First-principles data

* aqueous cleavage of the Ge-O bond of GeH(GeH3)2-OH (a cluster model of germanium) by acid hydrolysis with H3O⁺, associative pathway, 3 additional explicit waters, etchant concentration 1 mol/L: ωB97M-V/C-PCM//B3LYP-D4 (remark: this method missed its lab check; the change with temperature is unreliable; rough, as its top isn't a saddle) per-bond log10 TST rate (rate in s⁻¹) for 1 M etchant at T = 80 °C 4.3, per-bond log10 TST rate (rate in s⁻¹) for 1 M etchant at T = 160 °C 4.2
* the aqueous cleavage of the Ge-Ge bond of GeH(GeH3)(OH)-GeH3 (a cluster model of germanium) by HF2⁻ with NH4⁺, 3 further explicit waters, etchant at 1 mol/L, its parts already together, direct path with no adduct: ωB97M-V/C-PCM//B3LYP-D4 (remark: this method missed its lab check; the change with temperature is unreliable; a lower path may exist; ωB97M-V's barriers for Ge and SiGe are far above those from measured etch rates) log10 of the pseudo-first-order Eyring rate constant per bond in s⁻¹ at 80 °C and 1 mol/L preassociated etchant -9.1
* aqueous cleavage of the Si-P bond of Si(OH)3-PH2 (a cluster model of phosphorus-doped silicon) by HF, associative pathway, 3 additional explicit waters, etchant concentration 1 mol/L: r2SCAN-D4/SMD//B3LYP-D4 (remark: this method missed its lab check; the change with temperature is unreliable) per-bond log10 TST rate (rate in s⁻¹) for 1 M etchant at T = 80 °C 3.1
* aqueous reaction of water with the SiO$_2$ model cluster SiF$_3$-OSi(OH)$_3$ that breaks the Si–O bond, microsolvated by 4 additional waters, in pure water, associative channel: LC-ωPBE-D3(BJ)/SMD//B3LYP-D4 (remark: this method missed its lab check; the change with temperature is unreliable) lg(k/s⁻¹) per bond from Eyring theory in pure H2O at 80 °C 5.3, lg(k/s⁻¹) per bond from Eyring theory in pure H2O at 160 °C 4.9